Simulation summary

DFT (PBEsol) gives the (10-10) facet of Al4Fe3Mn2 (P-3m1, no. 164) (d_slab = 10.6 Å) a DOS within ~0.2 eV of EF of 0.865 states/eV per atom, a degree of spin polarisation around EF of -23.10 % and a largest local spin magnetic moment μ_spin of 3.318 μ_B.

DD-RSH-CAM predicts that Se on the S site (5-fold site) in Y2OS2 (P21/c, no. 14) (site fraction 1/16) has a calculated largest Eg near the Fermi energy of 4.080 eV and a calculated energy of the lowest unoccupied state relative to the highest occupied state of 4.080 eV.